First-principles data

When a freestanding ZrO$_2$ membrane with (010) faces and 6 cation layers, derived from the polar oIII polymorph (Pca2_1) (pristine surfaces, 1×2 in-plane supercell, bulk polarization along c) is calculated with r2SCAN+rVV10 (remark: the same calculation in HSE06 missed its lab check; the k-mesh can miss a band edge), the IP (bulk VBM, higher-vacuum-level side) is 8.35 eV and the IP (bulk VBM, lower-vacuum-level side) is 7.64 eV.
We ran LC-ωPBE on an N dangling bond (backed by three Ga) near the interface of SiO2 on the polar faces of GaN (1.0 Å into the GaN from interface 2, the N face, (000-1), of GaN against SiO2, total charge 0, reaction: N• + H2 → N-H + H) (remark: one path at one site in one model; the reactants have a lower arrangement; the products have a lower arrangement; not checked against measurements) and found that its E$_{FS}$ − E$_{IS}$ is -0.72 eV.